First-principles data

r²SCAN+rVV10 run on Ge4SSe3 (space group Pc), neutral Ge vacancy (site 2 of 4), 32-atom cell, from the pure elements finished: E_form = 1.3 eV
hybrid DFT (HSE06) run on GaCd₂AgS₂Se₂ (space group Pm, #6), Va_Cd⁰ defect (site 2 of 2), supercell size: 32 atoms, reference: pure elements (remark: doubtful: it includes the strain energy of another functional's geometry) finished: E_form = 2.8 eV
r²SCAN+rVV10 run on NbHf₆C₇ (space group R-3m, #166), Va_C⁰ defect (site 4 of 4), supercell size: 42 atoms, reference: pure elements finished: E_form = 1.5 eV
revTPSS run on TaAgO₃ (space group R-3c, #167), Va_Ta⁰ defect, supercell size: 40 atoms, reference: pure elements (remark: doubtful: it includes the strain energy of another functional's geometry) finished: E_form = 13.0 eV